Computed values

Within ωB97M-V//ωB97X-D3(BJ), the gas-phase reaction Ta(CH3O)2(CH3)Cl2 + CH3OH → Ta(CH3O)3Cl2 + CH4 is found to have an Eckart transmission coefficient for the highest-energy transition state at 100 °C of 1.6, an Eckart transmission coefficient for the highest-energy transition state at 200 °C of 1.3, an Eckart transmission coefficient for the highest-energy transition state at 300 °C of 1.2 and an Eckart transmission coefficient for the highest-energy transition state at 400 °C of 1.1. the gas-phase ligand exchange SiCl3CH3 + Al(CH3)3 → SiCl2(CH3)2 + Al(CH3)2Cl was studied in ωB97M-V//ωB97X-D3(BJ), where its Eckart transmission coefficient for the highest-energy transition state at 100 °C equals 1, its Eckart transmission coefficient for the highest-energy transition state at 200 °C equals 1, its Eckart transmission coefficient for the highest-energy transition state at 300 °C equals 1 and its Eckart transmission coefficient for the highest-energy transition state at 400 °C equals 1.